Calculated properties

According to DFT-PBEsol, WRu2Al (space group Fm-3m) has a bulk modulus of 278 GPa.

At the DFT-PBEsol level, ordered Hf0.75Ti0.25C (space group Pm-3m, No. 221) shows a volume of 12 Å³ per atom.